| Formula | Space group | System | Method | Remark | Result |
|---|---|---|---|---|---|
| amorphous Al2O3 with 7.2 OH per nm² | - | MoCl5 adsorbed on a full inhibitor layer of butylphosphonic acid (bound by BuPO3H2 + OH* → PC4H10O3* + H2O; 5.4 per nm²), 1.11 nm² cell | optB88-vdW//r²SCAN+rVV10 | not checked against measurements; one patch of a glass that a learned potential made; the reference layer relaxed to a lower form; the slab has a lower form | adsorption energy for molecular (undissociated) adsorption, negative if favorable -0.69 eV |
| the transition state of the gas-phase reaction CoCp(CO)2 + SiH(NH2)3 → CoH(CO)2 + Si(NH2)3(cyclo[CHCHCHCHCH]) | - | singlet path; second reactant: a molecular model of a hydride on nitride; surface modeled: silicon nitride | ωB97X-D3(BJ) | another of the model's groups binds in the highest saddle, which may lie too low | length of the developing silicon–carbon bond 2.12 Å; MBO of the forming Si–C bond 0.59 |
| near-interface O vacancy in SiO2/Si(110) | - | 0.6 Å from interface 2 in a-SiO2, coordinated by 2 Si | HSE06 | one site in one model; not converged with the cell's size; this method missed its lab check | effective correlation energy U_eff at charge state +1 -2.50 eV |
| Ir (iridium) | Fm-3m | open step edge parallel to [11-2] between (111) terraces, unreconstructed monatomic step, vicinal (132) surface, terrace width 5.4 Å, Ir atom with coordination number 6 (cutoff 3.25 Å) | PBEsol | - | outward relaxation perpendicular to the vicinal surface relative to the bulk-terminated position -0.19 Å; average bond length change relative to bulk -3.4 %; centre of gravity of the occupied d states referenced to the Fermi energy -2.78 eV |
| HfO2 with the tetragonal P42/nmc structure | - | epitaxial constraint: polar phase (011), biaxial strain 0%, orientation chosen by lowest energy for this phase | r²SCAN+rVV10 | this method missed its lab check | energy relative to the polar orthorhombic Pca2_1 film 85.0 meV per formula unit |
| the reaction H2* + F* → HF* + H* on Al-terminated γ-TiAl(110) | - | - | harmonic transition-state theory on RPBE//rev-vdW-DF2 | only an estimate, as no saddle converged | log10(kf/s⁻¹) at 200 °C, per site at unit coverages -1.9; log10(kf/s⁻¹) at 300 °C, per site at unit coverages 0.4; log10(kf/s⁻¹) at 400 °C, per site at unit coverages 2.0; log10 of the backward rate constant in site⁻¹ s⁻¹ at 300 °C and unit coverages 7.9 |
| amorphous In-Zn mixed oxide with a molar In-to-Zn ratio of 1:2 | - | In atom (bonded to 5 O; to 6 O without the defect; 2.66 Å from the defect) at an O vacancy (charge +2; the missing O was bonded to 4 In; nearest metals In at 2.4 Å, In at 2.4 Å, In at 2.5 Å, In at 2.7 Å and Zn at 3.0 Å) | r2SCAN | such values missed their lab check, which had only other elements; a learned potential made the glass; the structure isn't a minimum in HSE06 | QCC C_Q for In-115 253 MHz; η (EFG) 0.50 |
| tetragonal (P42/nmc) HfO2 with Y on 12.5% of the cation sites, Si on 6.25% of the cation sites and compensating vacancies on 3.12% of the O sites | - | stress-free, one quasi-random Hf26Y4Si2O62 cell | r²SCAN+rVV10 | not checked against measurements | shortest edge length of the pseudo-cubic unit cell 5.085 Å; pseudocubic lattice parameter bpc, with apc ≤ bpc ≤ cpc 5.114 Å; pseudocubic long-axis length 5.122 Å |
| *CH3N(C)CH2CH2N(CH3)CH3 → *CH3N(C)CH2CH2N(CH2)CH3 + *H on the Al/Ni-terminated NiAl(110) facet | - | - | RPBE//rev-vdW-DF2 | not checked against measurements | energy of reaction with all species adsorbed separately 0.76 eV |
| third saddle point on the path by which the HF2⁻ anion cleaves the Si–N bond of the silicon nitride model compound Si(NH2)3-NHSiF3 in water | - | 3 further explicit waters, etchant at 1 mol/L, associative path; at this point: Si-N breaks and H transfer | B3LYP-D4/C-PCM | - | d(Si–N) for the bond to the leaving group 2.053 Å; imag. freq. (abs. value) 440 cm^-1 |
| adlayer of atomic Ti on Si/Ti-terminated C54-TiSi2(131) (axes a < b < c) | - | surface cell area 1.11 nm² | r²SCAN+rVV10//rev-vdW-DF2 | not checked against measurements; the surface itself rearranges; lies above a mixture of thinner and denser layers in rev-vdW-DF2; may include the slab's own magnetism; the program warned about an electronic state | adlayer formation energy per adsorbate at 5.4/nm², with bulk Ti as the reference state 0.26 eV; adlayer formation energy per adsorbate at 7.2/nm², with bulk Ti as the reference state 0.21 eV |
| gaseous GeCl2(OMe2) | - | name: dichloro(dimethyl ether)germanium | ωB97M-V//ωB97X-D3(BJ) | not checked against measurements | vertical ionization potential 9.38 eV; ionization energy (adiabatic) 8.69 eV; adiabatic electron affinity (anion is a weakly bound complex of fragments) 1.01 eV; vertical detachment energy of the anion (weakly bound fragments) 1.85 eV |
| wurtzite AlN | P63mc | Fe on Al's site, charge -1, 4 unpaired electrons, no free-carrier scattering, 1e20 defects/cm³ | r²SCAN + T-matrix and Boltzmann transport | this method missed its lab check on dopants that give free carriers; the defect's scattering is probably a little low; leaves out scattering by the defect's spin or reorientation | mean inverse phonon lifetime at 2 THz from defect-induced force-constant changes alone 0.28 ns⁻¹; mean inverse phonon lifetime at 3 THz from defect-induced force-constant changes alone 1.6 ns⁻¹; mean inverse phonon lifetime at 4 THz from defect-induced force-constant changes alone 9.5 ns⁻¹; mean inverse phonon lifetime at 6 THz from defect-induced force-constant changes alone 110 ns⁻¹; mean inverse phonon lifetime at 8 THz from defect-induced force-constant changes alone 85 ns⁻¹; mean inverse phonon lifetime at 12 THz from defect-induced force-constant changes alone 82 ns⁻¹ |
| Si (silicon) | - | F interstitial defect paired with a C interstitial defect, charge 0, spin 1/2, about Cs symmetry, nucleus: F with 1 Si at 1.66 Å, part of the defect, 2.7 Å from the atom with the most spin | DD-PBE0 on HSE06 geometries | sensitive to the k-mesh | spin-up minus spin-down electron count in the atom's Voronoi cell 0.000 electrons |
| amorphous In-Ga-Zn oxide (In:Ga:Zn = 1:3:6) | - | O atom (bonded to 1 In, 1 Ga and 2 Zn; 2.99 Å from the defect) at an O vacancy holding two H (charge +2; as one H on metal and a hydroxyl; the missing O was bonded to 1 In, 1 Ga and 2 Zn; nearest metals Ga at 1.9 Å, Zn at 2.0 Å, Zn at 2.2 Å, In at 3.1 Å and Ga at 3.5 Å) | r2SCAN | not checked against measurements; a learned potential made the glass; without the cell's charged background, about 0.2 eV higher per unit of positive charge; with the core hole its sign may differ | initial-state O 1s core-level binding energy shift relative to the O average in the defect-free film 0.63 eV; initial-state ΔBE(O 1s) vs. the same atom without the defect 0.11 eV |
| amorphous InGaZnO4 (cooled at 3 K/ps) | - | Ga atom (bonded to 4 O; 3.49 Å from the defect) at interstitial H (charge -1; as a hydroxyl; nearest metals In at 2.5 Å, Zn at 2.6 Å, In at 2.6 Å, Ga at 2.8 Å and Zn at 2.8 Å) | LAK on r²SCAN geometries | such values missed their lab check; a learned potential made the glass; it may ionize in a larger cell; metals trap two of the electrons, and in HSE06 such forms are almost never as stable as charge +1 | NQCC C_Q for Ga-71 14.6 MHz |
| second intermediate in Ga–As bond cleavage of Ga(OH)2(H2O)-AsH2 (GaAs cluster model) by HBr in water | - | 3 further explicit waters, etchant at 1 mol/L, its parts already together, a path on which the metal first binds the new group; at this point: with the bond whole and a new group other than water on the metal | B3LYP-D4/C-PCM | - | d(Ga–As) for the bond to the leaving group 2.483 Å; d(Ga–Br) of the new bond 2.376 Å; ∠(new bond, bond to LG) 110 ° |
| transition state of the gas-phase ligand metathesis of WF6 with SiH2Cl2 yielding WHF5 and SiHCl2F | - | reaction path with spin multiplicity 1 | ωB97X-D3(BJ) | - | unsigned imaginary frequency νi 66 cm^-1; r(W–Si) for the extra bond linking the two reactants 3.02 Å; Mayer bond order (MBO) of the additional W–Si bond linking the reactants 0.17; sum of Hirshfeld atomic charges Σq over the fragment from reactant 1 -0.01 e |
| neutral C atom interacting with a neutral Zn atom in vacuum | - | lowest electronic state identified | scalar-relativistic r²SCAN | - | energy of the next electron configuration found above the lowest at 0.45 Å separation 0.69 eV; energy of the next electron configuration found above the lowest at 0.5 Å separation 0.55 eV; energy of the next electron configuration found above the lowest at 0.6 Å separation 0.38 eV; energy of the next electron configuration found above the lowest at 0.7 Å separation 0.05 eV; energy of the next electron configuration found above the lowest at 0.8 Å separation 0.13 eV; energy of the next electron configuration found above the lowest at 0.9 Å separation 0.09 eV |
| adsorbed CH3O on the N/Ti-terminated (100) surface of TiN | - | surface cell area 1.07 nm² | r²SCAN+rVV10//rev-vdW-DF2 | not checked against measurements | mean energy of formation per adspecies at a surface density of 9.3 nm⁻², relative to CH4(g), H2O(g) and H2(g) -0.05 eV; mean energy of formation per adspecies at a surface density of 10.2 nm⁻², relative to CH4(g), H2O(g) and H2(g) 0.09 eV; mean energy of formation per adspecies at a surface density of 11.2 nm⁻², relative to CH4(g), H2O(g) and H2(g) 0.20 eV |
| interstitial Cl in amorphous In-Ga-Zn-O with an In:Ga:Zn atomic ratio of 3:2:1 | - | charge -1, as a chloride ion, with Cl bonded to Ga at 2.44 Å, In at 2.55 Å, In at 2.69 Å | r2SCAN | a learned potential made the glass | highest harmonic vibrational frequency of the defect atoms (host fixed) 305 cm^-1; QTAIM charge of that Cl atom -0.67 e |
| non-crystalline In–Ga–Zn oxide with [In]:[Ga]:[Zn] = 4:2:3 | - | 16 Ga atoms, quenched, defect-free, sample ID 3 | r²SCAN with semicore states | such values missed their lab check; a learned potential made the glass | all-site mean magnitude of C_Q (eQV_zz/h) for ⁷¹Ga 16.8 MHz; mean absolute ⁷¹Ga C_Q of the 12 GaO4 sites 16.4 MHz; mean absolute ⁷¹Ga C_Q of the 4 GaO5 sites 17.9 MHz |
| Zn-V co-doped wurtzite AlN with 16.7% Zn and 8.33% V on the cation sites | - | stress-free, Al36Zn8V4N48 SQS supercell, one configuration | PBEsol | not checked against measurements | unit-cell edge length a 3.139 Å; cell parameter c 5.030 Å |
| non-crystalline In–Ga–Zn oxide with [In]:[Ga]:[Zn] = 1:2:1 | - | O atom (neighbours Ga at 1.79 Å (which has 4 O), Zn at 1.92 Å (4 O), In at 2.13 Å (5 O); 2.84 Å from the defect) at an O vacancy holding one H (charge +1; as H on metal; the missing O was bonded to 2 In and 1 Ga; nearest metals In at 2.0 Å, In at 2.1 Å, Ga at 3.0 Å, In at 3.3 Å and Zn at 3.3 Å) | HSE06 ΔSCF on r²SCAN geometries | not checked against measurements; a learned potential made the glass; without the cell's charged background, about 0.2 eV higher per unit of positive charge | ΔEB(O 1s) with respect to the pristine-film O average 0.31 eV |
| the reaction Rh(C2H4)2(Cp)* + H* → Rh(C2H4)2* + CpH* on Si-terminated MnP-type RhSi(011) (axes b < a < c) | - | - | RPBE//rev-vdW-DF2 | this method puts whole depositions too far uphill | energy of reaction with all species adsorbed separately -1.59 eV |
| Ni2GeP | Pbcm | r2SCAN structure, axes c < b < a | r²SCAN + SOC + Boltzmann transport with a constant mean free path | not checked against measurements | transverse orbital magnetoresistance Δρ/ρ at Bλ = 100 T nm (averaged over three axes) 5.5 %; transverse orbital magnetoresistance Δρ/ρ at Bλ = 1000 T nm (averaged over three axes) 90 %; orbital magnetoresistance with field parallel to current (average of three axes, B times mean free path = 100 T nm) 2.4 %; orbital magnetoresistance with field parallel to current (average of three axes, B times mean free path = 1000 T nm) 28 % |
| C on O's site in free-standing monolayer SnO | - | - | r²SCAN+rVV10 | a lower bound, as the guest's own compounds aren't counted; not checked against measurements | charge-neutral formation energy, Sn-rich limit, C from graphite 4.38 eV; charge-neutral formation energy, O-rich limit, C from graphite 7.01 eV |
| OSG network (SiCOH) of composition Si27C18O45H54 with 1.5 silicon atoms per CH3 group | - | reaction Si-CH3 + H2S → Si-SH + CH4 of one molecule with one Si-CH3 bond, one bond chosen for a low TS, 1.84 Å long, coordination 3 O + 1 C at the attacked Si and 3 H + 1 Si at the leaving C, angles to the bond at that C 109°, 112°, 112° | r²SCAN on r²SCAN+rVV10 geometries | the same calculation in r2SCAN+rVV10 missed its lab check on reaction energies; the glass is a bond-switching model | E_products − E_reactants (free molecule and empty glass as reactants, byproduct removed to the gas phase) -0.69 eV |
| a single O adatom on bare θ-TaN(0001), ending in Ta | - | - | RPBE | not checked against measurements | energy of adsorption from the free atom (negative for stable adsorption) -7.914 eV |
| the aqueous cleavage of the Ti-N bond of Ti(OOH)(OH)2-NHTi(OH)3 (a cluster model of titanium nitride in peroxide) by acid hydrolysis with H3O⁺ | - | 3 further explicit waters, etchant at 1 mol/L, hydrolysis | ωB97M-V/C-PCM//B3LYP-D4 | this method missed its lab check; the change with temperature is unreliable; the metal has fewer neighbors than in many solids, so may react far more easily than its film; the metal may hold too few waters; ωB97M-V's barriers on metals are below measured ones; forms with a further bridge, which can be much lower, were left out | log10 of the per-bond transition state theory rate in s⁻¹ at 80 °C in 1 M etchant 6.4; log10 of the per-bond transition state theory rate in s⁻¹ at 160 °C in 1 M etchant 6.7 |
| Ru(tmm)(CO)3 adsorbed on Ru(0001) precovered with 3.1 tmm per nm² | - | 1.59 nm² cell, tmm: trimethylenemethane | optB88-vdW//rev-vdW-DF2 | the same calculation in rev-vdW-DF2 missed its lab check on clean surfaces | chemisorption or physisorption energy (negative if bound) -0.66 eV |
| rutile (titania) | - | Ti vacancy, charge 0, spin 1, about C1 symmetry, nucleus: O with 2 Ti at 1.79 to 1.81 Å, 2.45 Å from the atom with the most spin | HSE06 | the state is in doubt | p-projected spin magnetization within the atom's PAW sphere 0.020 electrons |